Computed values

According to r2SCAN-D4//ωB97X-D3(BJ), the gas-phase formation of SiCl3CH2CH3 and ZnH(C2H5) from SiHCl3 and Zn(C2H5)2 via ligand exchange (remark: not checked against measurements) has an enthalpy of reaction at 298 K of -47.5 kJ mol⁻¹. At the PBE0-D3(BJ)//ωB97X-D3(BJ) level, the gas-phase oxidative addition Pt(CH3)2(cod) + HI → PtH(CH3)2(cod)I (cod: 1,5-cyclooctadiene) (remark: the same calculation in ωB97M-V missed its lab check on transition metals' reaction enthalpies; a species has a lower, rearranged form; the path may end in a higher isomer of the product) shows an enthalpy of reaction at 298 K of -38.6 kJ mol⁻¹. According to PBE0-D3(BJ), the gas-phase reaction SiH3Me + NH3 → SiH3(NH2) + CH4 has a reaction enthalpy at 298 K of -42.6 kJ mol⁻¹ and an entropy change of the reaction at 298 K and 1 bar of 3 J/(mol K). According to rev-vdW-DF2//PBE0-D3(BJ), the gas-phase reaction Al(CH2CHCH2)(CH3)2 → Al(CH2CHCH)(CH3) + CH4 (remark: not checked against measurements) has a reaction enthalpy at 298 K of 88.5 kJ mol⁻¹. According to PBE0-D3(BJ), the gas-phase reaction TiCp2Me2 + H2O → TiCp2Me(OH) + CH4 (remark: not checked against measurements) has a reaction enthalpy at 298 K of -134.1 kJ mol⁻¹ and an entropy change of the reaction at 298 K and 1 bar of -9 J/(mol K). According to ωB97M(2)//PBE0-D3(BJ), the gas-phase reaction BF3 + NH3 → BF2(NH2) + HF (remark: not checked against measurements) has a reaction enthalpy at 298 K of 21.6 kJ mol⁻¹. At the rev-vdW-DF2//PBE0-D3(BJ) level, the gas-phase reaction BH2OH → BHO + H2 (remark: not checked against measurements) shows a reaction enthalpy at 298 K of 31.6 kJ mol⁻¹. At the PBE0-D3(BJ)//ωB97X-D3(BJ) level, the gas-phase conversion of Ga(CH3)3 to Ga(SiHCl2)(CH3)2 via silylation by SiH2Cl2 with release of CH4 (remark: not checked against measurements) shows an enthalpy of reaction at 298 K of -38.2 kJ mol⁻¹. According to ωB97M-V//ωB97X-D3(BJ), the gas-phase oxidative addition Ru(dmbd)(CO)2 + Si2H6 → Ru(SiH3)2(dmbd)(CO)2 (dmbd: 2,3-dimethylbutadiene) (remark: this method missed its lab check on transition metals' reaction enthalpies; the bond is only partly broken in the product) has an enthalpy of reaction at 298 K of -153.9 kJ mol⁻¹, a Gibbs free energy of the products relative to the reactants at 100 °C and 1 bar of -80.3 kJ mol⁻¹, a Gibbs free energy of the products relative to the reactants at 200 °C and 1 bar of -60.6 kJ mol⁻¹, a Gibbs free energy of the products relative to the reactants at 300 °C and 1 bar of -41.2 kJ mol⁻¹ and a Gibbs free energy of the products relative to the reactants at 400 °C and 1 bar of -21.9 kJ mol⁻¹. At the r2SCAN+rVV10//PBE0-D3(BJ) level, the gas-phase reaction BH3 → BH2 + H (remark: not checked against measurements) shows a reaction enthalpy at 298 K of 420.8 kJ mol⁻¹. At the CCSD(T)//ωB97X-D3(BJ) level, the gas-phase silylation SiF4 + Si2H6 → SiH3SiF3 + SiH3F (remark: not checked against measurements) shows an enthalpy of reaction at 298 K of 33.2 kJ mol⁻¹. According to PBE0-D3(BJ), the gas-phase reaction SnCl2 + NH3 → SnCl(NH2) + HCl (remark: not checked against measurements) has a reaction enthalpy at 298 K of 81.9 kJ mol⁻¹ and an entropy change of the reaction at 298 K and 1 bar of -1 J/(mol K). At the CCSD(T)//PBE0-D3(BJ) level, the gas-phase reaction SiHMe(OEt)2 + HF → SiHF(OEt)2 + CH4 shows a reaction enthalpy at 298 K of -155.2 kJ mol⁻¹. At the ωB97M-V//ωB97X-D3(BJ) level, the gas-phase protolysis RhCl3 + N2H4 → Rh(NH2NH)Cl2 + HCl (remark: this method missed its lab check on transition metals' reaction enthalpies; a ground state's spin is unsure) shows an enthalpy of reaction at 298 K of -101.3 kJ mol⁻¹, a Gibbs free energy of the products relative to the reactants at 100 °C and 1 bar of -91.7 kJ mol⁻¹, a Gibbs free energy of the products relative to the reactants at 200 °C and 1 bar of -89.6 kJ mol⁻¹, a Gibbs free energy of the products relative to the reactants at 300 °C and 1 bar of -87.6 kJ mol⁻¹ and a Gibbs free energy of the products relative to the reactants at 400 °C and 1 bar of -85.8 kJ mol⁻¹. According to PW6B95-D3(BJ)//ωB97X-D3(BJ), ScBr3 + HCl → ScBr2Cl + HBr (gas-phase protonolysis) (remark: the same calculation in ωB97M-V missed its lab check on transition metals' reaction enthalpies) has an enthalpy of reaction at 298 K of 1.1 kJ mol⁻¹. According to r2SCAN-D4//PBE0-D3(BJ), the gas-phase reaction Ir(CH2CHCHCH2)Cp → IrCp + CH2CHCHCH2 (remark: not checked against measurements) has a reaction enthalpy at 298 K of 450.4 kJ mol⁻¹.